DFT-r2SCAN run on SmCu2Si2 (space group I4/mmm) finished: Fermi-level DOS projected onto Sm 5d orbitals (per eV per Sm atom) = 0.39, Fermi-level DOS projected onto Cu 3d orbitals (per eV per Cu atom) = 0.085, Fermi-level DOS projected onto Si 3p orbitals (per eV per Si atom) = 0.23
DFT-r2SCAN run on Ni2Au (space group No. 227) finished: Fermi-level DOS projected onto Ni 3d orbitals (per eV per Ni atom) = 1.00, Fermi-level DOS projected onto Au 5d orbitals (per eV per Au atom) = 0.15
DFT-r2SCAN run on AuZr2S4 (space group Fd-3m) finished: Fermi-level DOS projected onto Au 5d orbitals (per eV per Au atom) = 0.049, Fermi-level DOS projected onto Zr 4d orbitals (per eV per Zr atom) = 1.29, Fermi-level DOS projected onto S 3p orbitals (per eV per S atom) = 0.097
DFT-r2SCAN run on Ag4In3Sn (space group No. 25) finished: Fermi-level DOS projected onto Ag 4d orbitals (per eV per Ag atom) = 0.043, Fermi-level DOS projected onto In 5s orbitals (per eV per In atom) = 0.11, Fermi-level DOS projected onto In 5p orbitals (per eV per In atom) = 0.34, Fermi-level DOS projected onto Sn 5s orbitals (per eV per Sn atom) = 0.074, Fermi-level DOS projected onto Sn 5p orbitals (per eV per Sn atom) = 0.43
DFT-r2SCAN run on Mg6CuSi (space group No. 38) finished: Fermi-level DOS projected onto Cu 3d orbitals (per eV per Cu atom) = 0.051, Fermi-level DOS projected onto Si 3p orbitals (per eV per Si atom) = 0.45
DFT-r2SCAN run on YMgPt6 (space group No. 123) finished: Fermi-level DOS projected onto Y 4d orbitals (per eV per Y atom) = 0.34, Fermi-level DOS projected onto Pt 5d orbitals (per eV per Pt atom) = 0.91
DFT-r2SCAN run on La2Mg4CoRh (space group No. 38) finished: Fermi-level DOS projected onto La 5d orbitals (per eV per La atom) = 0.89, Fermi-level DOS projected onto La 4f orbitals (per eV per La atom) = 0.11, Fermi-level DOS projected onto Co 3d orbitals (per eV per Co atom) = 0.62, Fermi-level DOS projected onto Rh 4d orbitals (per eV per Rh atom) = 0.38
DFT-r2SCAN run on Sr5YZn6 (space group Cmmm) finished: Fermi-level DOS projected onto Sr 4d orbitals (per eV per Sr atom) = 0.72, Fermi-level DOS projected onto Y 4d orbitals (per eV per Y atom) = 1.04, Fermi-level DOS projected onto Zn 3d orbitals (per eV per Zn atom) = 0.005
DFT-r2SCAN run on TiNbFeCo (space group No. 216) finished: Fermi-level DOS projected onto Ti 3d orbitals (per eV per Ti atom) = 0.69, Fermi-level DOS projected onto Nb 4d orbitals (per eV per Nb atom) = 0.87, Fermi-level DOS projected onto Fe 3d orbitals (per eV per Fe atom) = 0.48, Fermi-level DOS projected onto Co 3d orbitals (per eV per Co atom) = 0.25
DFT-r2SCAN run on Ti4Ir3Zn (space group Fmmm) finished: Fermi-level DOS projected onto Ti 3d orbitals (per eV per Ti atom) = 1.17, Fermi-level DOS projected onto Ir 5d orbitals (per eV per Ir atom) = 0.35, Fermi-level DOS projected onto Zn 3d orbitals (per eV per Zn atom) = 0.016
DFT-r2SCAN run on HfPd7 (space group No. 139) finished: Fermi-level DOS projected onto Hf 5d orbitals (per eV per Hf atom) = 0.21, Fermi-level DOS projected onto Pd 4d orbitals (per eV per Pd atom) = 0.71
DFT-r2SCAN run on MgCr2Pd9 (space group No. 123) finished: Fermi-level DOS projected onto Cr 3d orbitals (per eV per Cr atom) = 1.44, Fermi-level DOS projected onto Pd 4d orbitals (per eV per Pd atom) = 1.08
DFT-r2SCAN run on ZrPo (space group No. 194) finished: Fermi-level DOS projected onto Zr 4d orbitals (per eV per Zr atom) = 0.59, Fermi-level DOS projected onto Po 6p orbitals (per eV per Po atom) = 0.031
DFT-r2SCAN run on Pd7ZnSb2Te2 (space group No. 139) finished: Fermi-level DOS projected onto Pd 4d orbitals (per eV per Pd atom) = 0.23, Fermi-level DOS projected onto Zn 3d orbitals (per eV per Zn atom) = 0.012, Fermi-level DOS projected onto Sb 5s orbitals (per eV per Sb atom) = 0.033, Fermi-level DOS projected onto Sb 5p orbitals (per eV per Sb atom) = 0.43, Fermi-level DOS projected onto Te 5s orbitals (per eV per Te atom) = 0.031, Fermi-level DOS projected onto Te 5p orbitals (per eV per Te atom) = 0.52
DFT-r2SCAN run on ScZrNi4In2 (space group No. 187) finished: Fermi-level DOS projected onto Sc 3d orbitals (per eV per Sc atom) = 0.73, Fermi-level DOS projected onto Zr 4d orbitals (per eV per Zr atom) = 0.96, Fermi-level DOS projected onto Ni 3d orbitals (per eV per Ni atom) = 0.55, Fermi-level DOS projected onto In 5s orbitals (per eV per In atom) = 0.035, Fermi-level DOS projected onto In 5p orbitals (per eV per In atom) = 0.68
DFT-r2SCAN run on Sr2Pd6InGe (space group No. 12) finished: Fermi-level DOS projected onto Sr 4d orbitals (per eV per Sr atom) = 0.16, Fermi-level DOS projected onto Pd 4d orbitals (per eV per Pd atom) = 0.17, Fermi-level DOS projected onto In 5s orbitals (per eV per In atom) = 0.039, Fermi-level DOS projected onto In 5p orbitals (per eV per In atom) = 0.43, Fermi-level DOS projected onto Ge 4s orbitals (per eV per Ge atom) = 0.038, Fermi-level DOS projected onto Ge 4p orbitals (per eV per Ge atom) = 0.48
DFT-r2SCAN run on Mg6PdAg2 (space group No. 164) finished: Fermi-level DOS projected onto Pd 4d orbitals (per eV per Pd atom) = 0.12, Fermi-level DOS projected onto Ag 4d orbitals (per eV per Ag atom) = 0.026
DFT-r2SCAN run on W2Ni8Pt (space group No. 12) finished: Fermi-level DOS projected onto W 5d orbitals (per eV per W atom) = 0.56, Fermi-level DOS projected onto Ni 3d orbitals (per eV per Ni atom) = 0.72, Fermi-level DOS projected onto Pt 5d orbitals (per eV per Pt atom) = 0.37
r2SCAN+rVV10 run on SrCuMnTe3 (space group No. 11) finished: Fermi-level DOS projected onto Sr 4d orbitals (per eV per Sr atom) = 0.22, Fermi-level DOS projected onto Cu 3d orbitals (per eV per Cu atom) = 0.25, Fermi-level DOS projected onto Mn 3d orbitals (per eV per Mn atom) = 0.43, Fermi-level DOS projected onto Te 5s orbitals (per eV per Te atom) = 0.016, Fermi-level DOS projected onto Te 5p orbitals (per eV per Te atom) = 0.79
DFT-r2SCAN run on UCu5 (space group No. 216) finished: Fermi-level DOS projected onto U 6d orbitals (per eV per U atom) = 0.65, Fermi-level DOS projected onto U 5f orbitals (per eV per U atom) = 1.93, Fermi-level DOS projected onto Cu 3d orbitals (per eV per Cu atom) = 0.097
r2SCAN+rVV10 run on La14CSb8O7 (space group No. 100) finished: Fermi-level DOS projected onto La 5d orbitals (per eV per La atom) = 0.11, Fermi-level DOS projected onto La 4f orbitals (per eV per La atom) = 0.022, Fermi-level DOS projected onto C 2p orbitals (per eV per C atom) = 0.77, Fermi-level DOS projected onto Sb 5s orbitals (per eV per Sb atom) = 0.001, Fermi-level DOS projected onto Sb 5p orbitals (per eV per Sb atom) = 0.086, Fermi-level DOS projected onto O 2p orbitals (per eV per O atom) = 0.010
r2SCAN+rVV10 run on Ba8Cu3In4N5 (space group No. 71) finished: Fermi-level DOS projected onto Ba 5d orbitals (per eV per Ba atom) = 0.22, Fermi-level DOS projected onto Cu 3d orbitals (per eV per Cu atom) = 0.038, Fermi-level DOS projected onto In 5s orbitals (per eV per In atom) = 0.032, Fermi-level DOS projected onto In 5p orbitals (per eV per In atom) = 0.50, Fermi-level DOS projected onto N 2p orbitals (per eV per N atom) = 0.060
DFT-r2SCAN run on Ni4Pd4Cu5 (space group No. 87) finished: Fermi-level DOS projected onto Ni 3d orbitals (per eV per Ni atom) = 1.31, Fermi-level DOS projected onto Pd 4d orbitals (per eV per Pd atom) = 0.42, Fermi-level DOS projected onto Cu 3d orbitals (per eV per Cu atom) = 0.16
DFT-r2SCAN run on CaLaAgAl (space group No. 216) finished: Fermi-level DOS projected onto Ca 3d orbitals (per eV per Ca atom) = 0.40, Fermi-level DOS projected onto La 5d orbitals (per eV per La atom) = 0.82, Fermi-level DOS projected onto La 4f orbitals (per eV per La atom) = 0.12, Fermi-level DOS projected onto Ag 4d orbitals (per eV per Ag atom) = 0.079, Fermi-level DOS projected onto Al 3p orbitals (per eV per Al atom) = 1.10
DFT-r2SCAN run on Nb4AlSb2 (space group I4/mcm) finished: Fermi-level DOS projected onto Nb 4d orbitals (per eV per Nb atom) = 0.41, Fermi-level DOS projected onto Al 3p orbitals (per eV per Al atom) = 0.016, Fermi-level DOS projected onto Sb 5s orbitals (per eV per Sb atom) = 0.009, Fermi-level DOS projected onto Sb 5p orbitals (per eV per Sb atom) = 0.12
r2SCAN+rVV10 run on Na3InBi2 (space group P21/c) finished: Fermi-level DOS projected onto In 5s orbitals (per eV per In atom) = 0.00, Fermi-level DOS projected onto In 5p orbitals (per eV per In atom) = 0.00, Fermi-level DOS projected onto Bi 6s orbitals (per eV per Bi atom) = 0.00, Fermi-level DOS projected onto Bi 6p orbitals (per eV per Bi atom) = 0.007
DFT-r2SCAN run on Ca2Rh3IrGa4 (space group No. 115) finished: Fermi-level DOS projected onto Ca 3d orbitals (per eV per Ca atom) = 0.16, Fermi-level DOS projected onto Rh 4d orbitals (per eV per Rh atom) = 0.35, Fermi-level DOS projected onto Ir 5d orbitals (per eV per Ir atom) = 0.28, Fermi-level DOS projected onto Ga 4s orbitals (per eV per Ga atom) = 0.053, Fermi-level DOS projected onto Ga 4p orbitals (per eV per Ga atom) = 0.30
DFT-r2SCAN run on Hf4TaC5 (space group No. 166) finished: Fermi-level DOS projected onto Hf 5d orbitals (per eV per Hf atom) = 0.14, Fermi-level DOS projected onto Ta 5d orbitals (per eV per Ta atom) = 0.46, Fermi-level DOS projected onto C 2p orbitals (per eV per C atom) = 0.15
DFT-r2SCAN run on BaZn3Al4 (space group No. 123) finished: Fermi-level DOS projected onto Ba 5d orbitals (per eV per Ba atom) = 0.46, Fermi-level DOS projected onto Zn 3d orbitals (per eV per Zn atom) = 0.011, Fermi-level DOS projected onto Al 3p orbitals (per eV per Al atom) = 0.30
DFT-r2SCAN run on CoNiGa3 (space group P2/m) finished: Fermi-level DOS projected onto Co 3d orbitals (per eV per Co atom) = 0.82, Fermi-level DOS projected onto Ni 3d orbitals (per eV per Ni atom) = 0.43, Fermi-level DOS projected onto Ga 4s orbitals (per eV per Ga atom) = 0.029, Fermi-level DOS projected onto Ga 4p orbitals (per eV per Ga atom) = 0.19
DFT-r2SCAN run on Mn2Rh3In (space group No. 65) finished: Fermi-level DOS projected onto Mn 3d orbitals (per eV per Mn atom) = 0.25, Fermi-level DOS projected onto Rh 4d orbitals (per eV per Rh atom) = 0.52, Fermi-level DOS projected onto In 5s orbitals (per eV per In atom) = 0.035, Fermi-level DOS projected onto In 5p orbitals (per eV per In atom) = 0.15
DFT-r2SCAN run on Zr2TiNi4As4 (space group No. 6) finished: Fermi-level DOS projected onto Zr 4d orbitals (per eV per Zr atom) = 0.31, Fermi-level DOS projected onto Ti 3d orbitals (per eV per Ti atom) = 0.58, Fermi-level DOS projected onto Ni 3d orbitals (per eV per Ni atom) = 0.21, Fermi-level DOS projected onto As 4s orbitals (per eV per As atom) = 0.006, Fermi-level DOS projected onto As 4p orbitals (per eV per As atom) = 0.072